DFT results

crystal	symmetry	case	functional	remark	substitution energy [eV]
Sn$_{3}$Ge$_{4}$	R$\bar{3}$m	arsenic on the germanium site (site 2 of 4), 1 out of 24	hybrid DFT (HSE06)	doubtful: it includes the strain energy of another functional's geometry	0.3